DFT results

zero-bias MIM junction of FE ZrO2(111) (Pca2_1) with Ru(0001) on both sides, 6 cation planes thick, hcp Ru strained to fit the film, abrupt single-domain model, polarization counted from cubic fluorite, with 1 O added for each outermost cation at its top interface, polarized away from the top interface
functional: LDA on r2SCAN+rVV10 geometries
remark: not checked against measurements
top-interface CBO shift from the stoichiometric-interface value: 0.73 eV